Simulation summary

crystal	space group	system	theory	result
orthorhombic ordered Ga0.2Al0.8P0.2As0.8	#44	pressure: 1.5 GPa	r2SCAN meta-GGA	lowest q = 0 optical phonon frequency ν_opt (minus sign if imaginary) 79.48 cm⁻¹; relative permittivity εr (electronic contribution, averaged over directions) 8.453; direction-averaged n(0) 2.907
orthorhombic B2PAs	#26	-	PET-OMat-S (machine-learned potential)	lowest q = 0 optical phonon frequency ν_opt (minus sign if imaginary) 137.9 cm⁻¹
rhombohedral Pb4SnSTe4	#166	-	PET-OMAD-S (machine-learned potential)	lowest q = 0 optical phonon frequency ν_opt (minus sign if imaginary) 31.15 cm⁻¹
orthorhombic ordered In0.5Ga0.5As0.5Sb0.5	#25	-4.5% [100] uniaxial strain, lateral dimensions fixed	r2SCAN meta-GGA	lowest q = 0 optical phonon frequency ν_opt (minus sign if imaginary) 28.89 cm⁻¹